Formula	Theory	Remark	Result
crystalline Ru3Os gate electrode on Al2O3, interfacial oxygen 4.5 nm⁻²	r²SCAN	a learned potential made the glass; this method failed its lab check	effective work function 5.368 eV
cubic YP(100)/anosovite-type Ta3N5(001)	r2SCAN+rVV10	this method failed a lab check: work of separation	work of separation 1.28 J/m²
chalcopyrite-type ZnSnSb2(100)/cubic AlSb(100), lattice match 2	r2SCAN+rVV10	-	shortest distance across 2.63 Å
P4/nmm CaHI(001) on Fm-3m KCl(100)	r2SCAN+rVV10	-	work of separation 0.16 J/m²; shortest distance across 3.65 Å; interface dipole 0.21 eV